Simulation summary

formula; symmetry; method; volume [Å³ per atom]
Ba3As; R-3m; PET-OMat-S (machine-learned potential); 57.5